Calculated properties

tetragonal ZnGa₂SnP₄ [I4̄] was studied in DFT (r2SCAN), where its ρ_calc equals 4.34 g/cm³, its signed distance to the hull of all other phases (positive above) equals 4 meV atom⁻¹ and its crystal binding energy relative to isolated atoms equals 3.39 eV per atom.

Within DFT (r2SCAN), tetragonal Zn₂Be₁₁S₁₂ [I4̄m2] is found to have a ρ_calc of 2.74 g/cm³, a signed distance to the hull of all other phases (positive above) of 57 meV atom⁻¹ and a crystal binding energy relative to isolated atoms of 4.30 eV per atom.

SiB4O8 [C2] was studied in DFT (r2SCAN), where its ρ_calc equals 2.81 g/cm³, its signed distance to the hull of all other phases (positive above) equals 54 meV atom⁻¹ and its crystal binding energy relative to isolated atoms equals 6.61 eV per atom.

Within DFT (r2SCAN), hexagonal Ni₃InGa₂ [P6/mmm] is found to have a ρ_calc of 8.06 g/cm³, a signed distance to the hull of all other phases (positive above) of -2 meV atom⁻¹, a crystal binding energy relative to isolated atoms of 4.00 eV per atom and a density of states at the Fermi energy of 0.44 per eV per atom.

Within DFT (r2SCAN), orthorhombic Rh₄BeSi₂ [Pnma] is found to have a ρ_calc of 9.20 g/cm³, a signed distance to the hull of all other phases (positive above) of 62 meV atom⁻¹, a crystal binding energy relative to isolated atoms of 5.80 eV per atom and a density of states at the Fermi energy of 0.33 per eV per atom.

tetragonal CdGa₂GeAs₄ [I4̄] was studied in r2SCAN+rVV10, where its ρ_calc equals 5.46 g/cm³, its signed distance to the hull of all other phases (positive above) equals 31 meV atom⁻¹ and its crystal binding energy relative to isolated atoms equals 3.22 eV per atom.

RbAuSnTe3 [Ibam] was studied in DFT (r2SCAN), where its ρ_calc equals 5.59 g/cm³, its signed distance to the hull of all other phases (positive above) equals -4 meV atom⁻¹ and its crystal binding energy relative to isolated atoms equals 2.87 eV per atom.

Within r2SCAN+rVV10, rhombohedral KIn₃S₅ [R32] is found to have a ρ_calc of 3.66 g/cm³, a signed distance to the hull of all other phases (positive above) of 48 meV atom⁻¹ and a crystal binding energy relative to isolated atoms of 3.60 eV per atom.

hexagonal MoSeS (molybdenum sulfide selenide) [P6̄m2] was studied in r2SCAN+D4, where its ρ_calc equals 5.90 g/cm³ and its signed distance to the hull of all other phases (positive above) equals 13 meV atom⁻¹.

α-ferric oxide [R3̄c] was studied in DFT (r2SCAN), where its ρ_calc equals 5.32 g/cm³, its signed distance to the hull of all other phases (positive above) equals -80 meV atom⁻¹ and its crystal binding energy relative to isolated atoms equals 5.26 eV per atom. As measured, Fe2O3 (R-3c) has a density of 5240 kg/m³ (trigonal, 293 K) and a cohesive energy of 4.98 eV per atom.

cubic Sc₃ZrN₄ [Pm3̄m] was studied in DFT (r2SCAN), where its ρ_calc equals 5.09 g/cm³, its signed distance to the hull of all other phases (positive above) equals -5 meV atom⁻¹, its crystal binding energy relative to isolated atoms equals 6.78 eV per atom and its density of states at the Fermi energy equals 0.13 per eV per atom.

Within DFT (r2SCAN), orthorhombic CaTaS₃ [Pnma] is found to have a ρ_calc of 5.30 g/cm³, a signed distance to the hull of all other phases (positive above) of 127 meV atom⁻¹, a crystal binding energy relative to isolated atoms of 5.36 eV per atom and a density of states at the Fermi energy of 0.21 per eV per atom.